Computed values

r2SCAN+rVV10 gives RaClF (space group P4/nmm) an energy spacing of the two uppermost valence bands of 0.02 eV.